[the study of doping limits (r2SCAN+rVV10, against HSE06's band edges)] BaBi2O4 (C2/m, No. 12): n-type doping limit below the CBM = 0.57 eV
[r2SCAN] TlNdSe2 (R-3m, No. 166): modulus of rigidity = 23 GPa, elastic modulus = 58 GPa
[r2SCAN+U] BeCo23O24 (Cm, No. 8): largest site-resolved magnetic moment = 2.59 μ_B, saturation magnetic polarisation J_s = 0.08 T
[r2SCAN] NiRh2Pt2 (I4/mmm, No. 139): calculated density = 15.76 g/cm³, E_hull (compound itself excluded from the hull) = 10 meV/atom, cohesive energy = 5.44 eV/atom, DOS at the Fermi level = 1.12 per eV per atom